According to MACE-MPA-0 (machine-learned potential), TaZrN2 (space group P3m1) (remark: doubtful: it relaxed to a cell whose proportions differ from the given one's by over 8%) has a lowest Γ-point phonon frequency excluding acoustic modes (imaginary reported as negative) of 56.03 cm⁻¹.

According to PET-MAD-S 1.6 (machine-learned potential), SrNbO3 (space group Pm-3m) (under 20 GPa) has a lowest Γ-point phonon frequency excluding acoustic modes (imaginary reported as negative) of 130.9 cm⁻¹.

At the PET-MAD-S 1.6 (machine-learned potential) level, Ta3VSe10 (space group Pm) shows a lowest Γ-point phonon frequency excluding acoustic modes (imaginary reported as negative) of -79.47 cm⁻¹.

According to SevenNet-0 (machine-learned potential), In2GaSb3 (space group Cc) has a lowest Γ-point phonon frequency excluding acoustic modes (imaginary reported as negative) of 38.88 cm⁻¹.

At the PBEsol level, HgZn3S4 (space group P3m1) shows a lowest Γ-point phonon frequency excluding acoustic modes (imaginary reported as negative) of 29.67 cm⁻¹.

According to SevenNet-0 (machine-learned potential), rocksalt InN (space group Fm-3m) (-0.75% (001) biaxial strain) has a lowest Γ-point phonon frequency excluding acoustic modes (imaginary reported as negative) of 218.9 cm⁻¹.

At the PET-OMAD-S (machine-learned potential) level, Pt2ZnSn (space group F-43m) (under 12 GPa) shows a lowest Γ-point phonon frequency excluding acoustic modes (imaginary reported as negative) of 120.4 cm⁻¹.

At the PBE level, MgSiN2 (space group P3m1) shows a lowest Γ-point phonon frequency excluding acoustic modes (imaginary reported as negative) of 207.8 cm⁻¹.